First-principles data

Formula & Space group & Case & Method & Remark & Result \\
\hline
ruthenium arsenide Ru$_{3}$As$_{2}$ & #164 & - & MACE-MPA-0 (machine-learned potential) & without LO-TO splitting & highest zone-center phonon frequency 262 cm⁻¹ \\
Mg-Sc-Ga compound MgScGa$_{2}$ & #123 & - & AM05 & - & formation energy -0.49 eV per atom \\
AsPRb$_{2}$S$_{4}$ & #1 & - & MACE-MPA-0 (machine-learned potential) & - & formation energy -0.66 eV per atom \\
Al$_{2}$As$_{5}$BGa$_{2}$ & #160 & - & PBEsol & without LO-TO splitting & highest zone-center phonon frequency 626 cm⁻¹ \\
ZnSiSbAs & I212121 & - & LDA & - & formation energy -0.03 eV per atom \\
GeS$_{6}$TiZr & #156 & - & PBEsol+DMFT & - & theoretical band gap 0.37 eV \\
AlCd$_{4}$InSi$_{2}$Sr$_{2}$ & #5 & - & r2SCAN & - & formation energy -0.29 eV per atom \\
MgLa2Y & P4mm & - & GAM & - & volume 34.1 Å³ per atom \\
calcium ruthenium platinum silicide CaRuPtSi$_{2}$ & #119 & - & MS1 & - & volume 16.8 Å³ per atom \\
Ta-Zn-Al compound TaZnAl$_{2}$ & #119 & keeping the WZnAl$_{2}$ lattice & WC & - & density of states within about 0.2 eV of the Fermi level 0.351 states/eV per atom; mean Fermi velocity 5.330 10⁵ m/s \\
niobium phosphide NbP$_{2}$ & #12 & - & HSE06 & - & lowest optical phonon at the zone centre (negative if imaginary) 183.3 cm⁻¹ \\
rhombohedral ordered In0.5Ga0.5AlO3 & R-3 & +1% strain along [0001], no Poisson relaxation & PET-OMAD-S (machine-learned potential) & - & energy relative to the unstrained cell 0.879 meV/atom; uniaxial stress, positive in tension 2.613 GPa \\